First-principles data

Crystal & System & Functional & Remark & Result \\
\hline
Ca-doped polar orthorhombic Hf0.75Zr0.25O2 (Pca2₁) with Ca on 6.25% of cation sites and charge-compensating vacancies on 3.12% of O sites & mechanically free, single Hf23Zr7Ca2O62 SQS, monodomain, long axis as 1, polarization as 3, sign of P taken from the fluorite reference & r2SCAN+rVV10 & not checked against measurements & d33 -2.0 pm/V; d31 -0.9 pm/V; d32 -2.9 pm/V; d15 -1.9 pm/V; d24 6.5 pm/V; effective piezoelectric coefficient d33,f of a clamped film along c -3.22 pm/V \\
Pca2₁ HfO2 with Sc on 6.25% and Mo on 3.12% of the cation sites & mechanically free, single Hf29Sc2MoO64 SQS, monodomain, long axis as 1, polarization as 3, sign of P taken from the fluorite reference & r2SCAN+rVV10 & not checked against measurements & d33 -2.1 pm/V; d31 -3.9 pm/V; d32 -2.0 pm/V; d15 -3.2 pm/V; d24 7.0 pm/V; effective piezoelectric coefficient d33,f of a clamped film along c -3.77 pm/V \\
Ga-doped polar orthorhombic Hf0.25Zr0.75O2 (Pca2₁) with Ga on 6.25% of cation sites and charge-compensating vacancies on 1.56% of O sites & mechanically free, single Zr23Hf7Ga2O63 SQS, monodomain, long axis as 1, polarization as 3, sign of P taken from the fluorite reference & HSE06 hybrid DFT & not checked against measurements & d33 -0.8 pm/V; d31 -4.8 pm/V; d32 -2.7 pm/V; d15 -5.6 pm/V; d24 11.4 pm/V; effective piezoelectric coefficient d33,f of a clamped film along c -2.82 pm/V \\
polar orthorhombic (Pca21) HfO2 with Ba on 3.12% of the cation sites and Ta on 6.25% of the cation sites & stress-free, one quasi-random Hf29Ta2BaO64 cell, single domain, axis 1 the long one and 3 along the polarization as counted from fluorite & r2SCAN meta-GGA & not checked against measurements & d33 -1.8 pm/V; d31 -5.3 pm/V; d32 -1.5 pm/V; d15 -3.2 pm/V; d24 8.1 pm/V; effective piezoelectric coefficient d33,f of a clamped film along c -3.68 pm/V \\
wurtzite GaN with Zn on 25% of the cation sites and Sn on 25% of the cation sites & stress-free, one quasi-random Ga24Zn12Sn12N48 cell, single domain & HSE06 hybrid DFT & the same calculation in r2SCAN+rVV10 missed its lab check & d33 4.2 pm/V; d31 -2.0 pm/V; d15 -4.1 pm/V; effective piezoelectric coefficient d33,f of a clamped film along c 3.02 pm/V \\
La/F co-substituted polar orthorhombic Hf0.5Zr0.5O2, La at 12.5% of the cation sublattice and F at 6.25% of the anion sublattice & mechanically free, single Hf14Zr14La4O60F4 SQS, monodomain, long axis as 1, polarization as 3, sign of P taken from the fluorite reference & r2SCAN+rVV10 & not checked against measurements & d33 -2.3 pm/V; d31 -3.7 pm/V; d32 -1.1 pm/V; d15 -2.6 pm/V; d24 7.9 pm/V; effective piezoelectric coefficient d33,f of a clamped film along c -3.82 pm/V \\
hexagonal wurtzite Zn0.67Mg0.33O with 4.17% anion-site Se doping & σ = 0, monodomain, single SQS configuration, Zn32Mg16O46Se2 & DFT (PBEsol) & the same calculation in r2SCAN+rVV10 missed its lab check & d33 15.7 pm/V; d31 -7.2 pm/V; d15 -11.3 pm/V; effective piezoelectric coefficient d33,f of a clamped film along c 7.96 pm/V \\
wurtzite ZnO with Ga on 12.5% of the cation sites and compensating vacancies on 6.25% of the cation sites & stress-free, one quasi-random Zn39Ga6O48 cell, single domain & DFT-LDA & the same calculation in r2SCAN+rVV10 missed its lab check & d33 13.3 pm/V; d31 -5.9 pm/V; d15 -12.6 pm/V; effective piezoelectric coefficient d33,f of a clamped film along c 7.22 pm/V \\
wurtzite ZnS with Mg on 25% of the cation sites & stress-free, one quasi-random Zn36Mg12S48 cell, single domain & DFT (PBEsol) & not checked against measurements & d33 4.2 pm/V; d31 -2.3 pm/V; d15 -5.7 pm/V; effective piezoelectric coefficient d33,f of a clamped film along c 2.49 pm/V \\
wurtzite ZnS with 16.7% Mg on the cation sublattice & σ = 0, monodomain, single SQS configuration, Zn40Mg8S48 & HSE06 hybrid DFT & not checked against measurements & d33 3.0 pm/V; d31 -1.7 pm/V; d15 -4.4 pm/V; effective piezoelectric coefficient d33,f of a clamped film along c 1.84 pm/V \\
wurtzite GaN with 4.17% Fe on the cation sublattice & σ = 0, monodomain, single SQS configuration, Ga46Fe2N48 & r2SCAN meta-GGA & the same calculation in r2SCAN+rVV10 missed its lab check & d33 2.5 pm/V; d31 -1.3 pm/V; d15 -2.8 pm/V; effective piezoelectric coefficient d33,f of a clamped film along c 1.84 pm/V \\
wurtzite GaN with Ca on 18.8% of the cation sites and compensating vacancies on 6.25% of the N sites & stress-free, one quasi-random Ga39Ca9N45 cell, single domain & HSE06 hybrid DFT & the same calculation in r2SCAN+rVV10 missed its lab check & d33 6.4 pm/V; d31 -2.8 pm/V; d15 -5.0 pm/V; effective piezoelectric coefficient d33,f of a clamped film along c 4.51 pm/V \\
polar orthorhombic (Pca21) Hf0.5Zr0.5O2 with Mg on 3.12% of the cation sites, compensating vacancies on 1.56% of the O sites and uncompensated vacancies on 1.56% of the O sites & stress-free, one quasi-random Zr16Hf15MgO62 cell, single domain, axis 1 the long one and 3 along the polarization as counted from fluorite & DFT (PBEsol) & not checked against measurements & d33 -2.0 pm/V; d31 -1.2 pm/V; d32 -2.3 pm/V; d15 -0.2 pm/V; d24 13.0 pm/V; effective piezoelectric coefficient d33,f of a clamped film along c -3.14 pm/V \\